DFT results

Within r2SCAN, the tetragonal SiTe2 (101) surface (I-42d, no. 122) is found to have a surface energy σ of 0.38 J m⁻².
Within r2SCAN, Ni4Si (I4/m) is found to have a B_0 of 237 GPa.
orthorhombic KCaH3 (potassium calcium hydride) (Pnma, no. 62) was studied in HSE06, where its V/N equals 17.6 Å³ per atom.
rhombohedral Ni3C (nickel carbide) (R-3c, no. 167) was studied in r2SCAN, where its G-modulus equals 71 GPa and its Young's modulus E equals 193 GPa.
NbSi (Cmcm) was studied in r2SCAN, where its ρ equals 6.55 g cm⁻³, its decomposition energy (negative if stable) equals 40 meV per atom, its cohesive energy equals 6.15 eV atom⁻¹ and its Fermi-level density of states equals 0.51 per eV per atom.
beta-As2Te3 (temperature: 300) was studied in Boltzmann equation in r2SCAN+rVV10, where its mean phonon Γ/ω at 300 K (r2SCAN BTE) equals 36.84 %.
Within r2SCAN, cubic InI (indium iodide) (Fm-3m, no. 225) is found to have a ρ of 4.73 g cm⁻³, a decomposition energy (negative if stable) of 37 meV per atom and a cohesive energy of 2.33 eV atom⁻¹. In the lab, InI (Cmcm) shows a cohesive energy of 2.35 eV per atom. In the lab, InI (phase not stated) shows a density of 5.32 g/cm³ (orthorhombic).
Sr3La2Al2O7(O2)2 (I4/mmm) was studied in HSE06, where its calculated energy gap equals 4.27 eV.
Within r2SCAN, monoclinic CuMoO4 (copper molybdenum oxide) (Cm, no. 8) is found to have a calculated energy gap of 1.36 eV.
rhombohedral Ba2SrNi3O9 (barium strontium nickel oxide) (R-3c, no. 167) (temperature: 600, bands: hse06, carriers: electrons, doping: 19) was studied in r2SCAN's bands fitted to HSE06's (with spin-orbit coupling), where its E_g of the adopted band structure in HSE06 with spin-orbit interaction equals 1.91 eV.
Within HSE06, orthorhombic Cs2Li2HfO4 (cesium lithium hafnium oxide) (Cmce, no. 64) is found to have a net magnetic moment μ of 0.00 μ_B/atom.
ZnBeTe2 (P-4m2) (temperature: 300) was studied in Boltzmann equation in PET-MAD, on a structure that the potential relaxed and DFT didn't, where its average phonon thermal conductivity at 300 K from Boltzmann transport with an ML potential equals 22.75 W/(m·K), its largest principal value of the lattice thermal conductivity tensor at 300 K (machine learning interatomic potential, phonon BTE) equals 23.66 W/(m·K), its lattice thermal conductivity along the least conductive direction at 300 K (BTE, machine-learned potential) equals 20.92 W/(m·K), its ratio of largest to smallest principal lattice thermal conductivity at 300 K from the phonon Boltzmann equation with a machine-learnt potential equals 1.13, its average isotopically pure lattice thermal conductivity at 300 K (BTE, machine-learning potential) equals 24.70 W/(m·K) and its mean ratio of phonon linewidth to phonon frequency at 300 K from the Boltzmann equation with MLIP force constants equals 0.56 %.
Within HSE06, orthorhombic LuWB4 (lutetium tungsten boride) (Cmmm, no. 65) is found to have a net magnetic moment μ of 0.00 μ_B/atom.
tetragonal MgBeSn2P4 (magnesium beryllium tin phosphide) (I-4, no. 82) was studied in DD-r2SCANH with spin-orbit coupling, where its offset of the lowest direct gap above the band gap computed with DD-r²SCANH equals 0.07 eV.
orthorhombic Sr6CaBi2F10 (strontium calcium bismuth fluoride) (Cmmm, no. 65) was studied in r2SCAN, where its lowest plasma energy ħω_p over all polarisations equals 0.00 eV, its second-highest principal plasma energy divided by the highest equals 1, its solar-weighted absorptance of a planar surface equals 50 %, its T_vis (daylight, 10 nm thick film) equals 99 %, its −ε_1/ε_2 at 633 nm equals 0.00 and its reflectivity R(λ = 633 nm) equals 61 %.
rhombohedral Hf3ZrC2 (hafnium zirconium carbide) (R-3m, no. 166) was studied in r2SCAN, where its v_F (rms) equals 3.72 10⁵ m/s, its plasma frequency ω_p along a equals 3.76 eV, its plasma energy along the b direction equals 3.76 eV, its ω_p,c equals 2.94 eV and its intermediate-to-minimum plasma frequency ratio equals 1.3.